Computed values

rhombohedral KNbO3 (R3m), +2% uniaxial strain along [0001], other dimensions held | HSE06@PBE | calculated lowest direct band-gap energy E_dir: 5.346 eV
Sn2BiTaO6 (Amm2) | PBEsol | ΔHf: -1.74 eV per atom
silica (Pna21), strained +1.5% in shear between [100] and [010] | PBEsol | E_strain: 0.339 meV per atom | shear stress component: 0.582 GPa
SnSiO4 (C2), uniaxial strain ∥ [001]: -3% | PBE | atomic volume: 18.3 Å^3/atom